r2SCAN+SOC gives Sc6InGa2S3 in C2/m a density of states within about 0.4 eV of the Fermi level of 0.418 states/eV per atom.